[rev-vdW-DF2] ZrSc3Au4 (I4mm, no. 107) (remark: doubtful: it includes the strain energy of another functional's geometry): enthalpy of mixing ΔH_mix from the P4/nmm end members ZrAu and ScAu = 38.35 meV/atom